SnPbSi4C3Ge3 (No. 8) | PBEsol (remark: doubtful: the cell and its end members may not have kept one structure) | enthalpy of mixing ΔH_mix from the Cm end members Sn2Si4C3Ge3 and Pb2Si4C3Ge3: 45.11 meV/atom